[HSE] ordered Sn0.5Ge0.5Te, 2D sheet, two layers, parallel, Sn over a deeper Te: density of states N(E) averaged over approximately E_F ± 0.2 eV = 0.171 states/eV per atom
[RPA@r2SCAN] CrCoGa (I4mm) (remark: doubtful: it includes the strain energy of another functional's geometry): formation energy per atom = -0.05 eV atom⁻¹
[HSE] ordered SrCuAl0.5Ga0.5N (P21/m), 2 + 2 superlattice: density of states N(E) averaged over approximately E_F ± 0.4 eV = 0.225 states/eV per atom
[HSE] hcp Au (P63/mmc): density of states N(E) averaged over approximately E_F ± 0.4 eV = 0.245 states/eV per atom, Voigt–Reuss–Hill shear modulus = 29.08 GPa, VRH Young's modulus = 81.84 GPa, elastic stiffness coefficient c11 = 193.2 GPa, elastic stiffness coefficient c12 = 138.0 GPa, elastic stiffness coefficient c13 = 113.5 GPa [measured: Au (Fm-3m): shear modulus 28.5 GPa (polycrystal, hard-drawn); Au (fcc, Fm-3m): Young's modulus 82.7 GPa]
[HSE] Sc2SeSF2 (P21/m), 4 + 4 superlattice (remark: doubtful): hole effective mass m_h* harmonically averaged over directions = 0.522 mₑ
[PBEsol+D3] BaSrCaMg (P4mm), 1 + 1 superlattice: density of states N(E) averaged over approximately E_F ± 0.4 eV = 1.170 states/eV per atom
[r²SCAN] Y2GaSn2 (Immm): theoretical band gap = 0.00 eV
[r²SCAN] KEuO2 (R-3m): net spin moment = 1.50 Bohr magnetons per atom